Simulation summary

Cr3 N1 Pd1 (space group P-4m2)
functional: r2SCAN
bulk modulus K: 148 GPa

CsFe2F6 (space group Pnma)
functional: r²SCAN+U
bulk modulus K: 41 GPa

Al5 Au1 Te8 (space group P-42m)
functional: r²SCAN+rVV10
bulk modulus K: 37 GPa

Ge1 Se1 Y2 (space group R-3m)
functional: r²SCAN+rVV10
bulk modulus K: 72 GPa